{"compound": "clean Si(111)-2×2 with adatoms", "system": "band of the symmetric C-H stretch of CH3 bonded to Si (one mode per cell) at the reacting site after the step SiH3CH3(g) → SiH2CH3* + H* (at an adatom and the nearest rest atom (bare Si and bare Si)), 1.5 nm² cell", "method": "rev-vdW-DF2", "remark": "not checked against measurements; the product may have lower forms", "I_IR per cell (E ⊥ surface) [km/mol]": 1.2}
{"compound": "amorphous InGaZnO4 with 6.9 OH per nm²", "system": "band of the Si-H stretch of SiH3 bonded to O (the 2nd highest in wavenumber of 3 such; one mode per cell) at the reacting site before the step O-SiH3* + H2O → O-SiH2(OH)* + H2 (earlier: SiH3(NiPr2) binds at O-H and loses NiPr2 as HNiPr2), 1.2 nm² cell", "method": "r2SCAN+rVV10", "remark": "not checked against measurements; one small patch, and a learned potential made the glass", "I_IR per cell (E ⊥ surface) [km/mol]": 32}
{"compound": "otherwise H-covered Si0.25Ge0.75(001)-2×1", "system": "band of the antisymmetric stretch of H bonded to B and Si (mixed with the symmetric stretch of H bonded to B and Si; one mode per cell) at the reacting site after the step B2H6(g) → BH3* + BH3(g) (at the two atoms of one dimer (bare Si and bare Si)), 2.5 nm² cell", "method": "r2SCAN+rVV10", "remark": "not checked against measurements; the product may have lower forms", "I_IR per cell (E ⊥ surface) [km/mol]": 2.6}
{"compound": "(101) surface of α-cristobalite SiO2 with 4.9 Q³ silanols/nm²", "system": "band of the O-H stretch of weakly hydrogen-bonded OH bonded to Si (the higher in wavenumber of 2 such; 3 modes per cell) at the reacting site before the step O-H* + HfI4 → O-HfI3* + HI, 1.6 nm² cell", "method": "HSE06-D3(BJ)", "remark": "not checked against measurements", "I_IR per cell (E ⊥ surface) [km/mol]": 18}
{"compound": "clean Mo(110) surface", "system": "band of the rock of CH2 bonded to C and Ru (mixed with the rock of CH3 bonded to C; the lower in wavenumber of 2 such; one mode per cell) at the reacting site after the step Ru(dmbd)(CO)3 → Ru(dmbd)(CO)2* + CO* (dmbd = 2,3-dimethylbutadiene), 1.1 nm² cell", "method": "DFT (PBEsol)", "remark": "not checked against measurements; the product may have lower forms", "I_IR per cell (E ⊥ surface) [km/mol]": 1.5}
{"compound": "hydroxylated monoclinic HfO2(-111), with 2.3 terminal OH and 2.3 bridging OH per nm²", "system": "band of the bend of CH bonded to two C and Hf (mixed with the C-C stretch of CH bonded to two C and Hf; the highest in wavenumber of 6 such; 4 modes per cell) at the reacting site after the step O-H* + HfCp2Cl2 → O-Hf(C5H5)2Cl* + HCl, 1.3 nm² cell", "method": "DFT (PBEsol)", "remark": "not checked against measurements; the product may have lower forms", "I_IR per cell (E ⊥ surface) [km/mol]": 2.8}
{"compound": "hydroxylated alpha-Al2O3 (0001) carrying 15.3 × 10¹⁴ bridging OH/cm²", "system": "band of the antisymmetric deformation of CH3 bonded to C (mixed with the scissor of CH2 bonded to two C; 2 modes per cell) at the reacting site after the step O-H* + Si(nPr)Cl3 → O-Si(nPr)Cl2* + HCl, 1.4 nm² cell", "method": "r2SCAN+rVV10", "remark": "not checked against measurements; the product may have lower forms", "I_IR per cell (E ⊥ surface) [km/mol]": 8.3}
{"compound": "bare W(110)", "system": "band of the Mo-O stretch of O bonded to Mo and two W (mixed with the symmetric W-O stretch of O bonded to Mo and two W; one mode per cell) at the reacting site before the step MoO2Cl* → MoO2* + Cl* (earlier: MoO2Cl2 dissociates at its bond to Cl), 1.1 nm² cell", "method": "DFT (PBEsol)", "remark": "not checked against measurements; other bonds also changed, which the equation doesn't show", "I_IR per cell (E ⊥ surface) [km/mol]": 0.0}
{"compound": "Ge(100)-(2×1), with one H on each dimer atom", "system": "band of the antisymmetric deformation of CH3 bonded to N (mixed with the antisymmetric deformation of CH3 bonded to C; scissor of CH2 bonded to C and N; the higher in wavenumber of 2 such; 4 modes per cell) at the reacting site after the step Ge-H* + Hf(NEtMe)4 → Ge-Hf(NEtMe)3* + HNEtMe, 1.3 nm² cell", "method": "r2SCAN+rVV10", "remark": "not checked against measurements; the product may have lower forms", "I_IR per cell (E ⊥ surface) [km/mol]": 4.0}
{"compound": "β-phase Si3N4 (0001) surface with areal densities of 6.0 NH2/nm² and 6.0 NH/nm²", "system": "band of the antisymmetric deformation of CH3 bonded to C (mixed with the bend of CH bonded to two C and Ru; 3 modes per cell) at the reacting site after the step N-H* + Ru(EtCp)(dmpd) → N-Ru(EtCp)* + Hdmpd (dmpd = 2,4-dimethylpentadienyl), 1.5 nm² cell", "method": "DFT (PBEsol)", "remark": "not checked against measurements; the product may have lower forms; rough, from few k-points", "IR intensity per cell summed over both in-plane directions [km/mol]": 18}
{"compound": "hydroxylated MgO(111) at a bridging-OH coverage of 13.1 per nm²", "system": "band of the O-H stretch of weakly hydrogen-bonded OH bonded to Hf and three Mg (the higher in wavenumber of 2 such; one mode per cell) at the reacting site after the step O-H* + Hf(NMe2)4 → O-Hf(NMe2)3* + HNMe2, 0.9 nm² cell", "method": "r2SCAN+rVV10", "remark": "not checked against measurements; the product may have lower forms", "I_IR per cell (E ⊥ surface) [km/mol]": 5.5}
{"compound": "(0001)-oriented hexagonal La2O3 with a hydroxylated surface (OH coverage: 10.0 nm⁻²)", "system": "band of the O-H stretch of OH bonded to three La (7 modes per cell), 1.2 nm² cell", "method": "rev-vdW-DF2", "remark": "not checked against measurements; one of several forms of this termination", "I_IR per cell (E ⊥ surface) [km/mol]": 40}